| crystal | symmetry | case | theory | calculated band-gap energy [eV] |
|---|---|---|---|---|
| CsCl-type YTl | Pm-3m | no spin | DFT (r2SCAN) | 0.00 |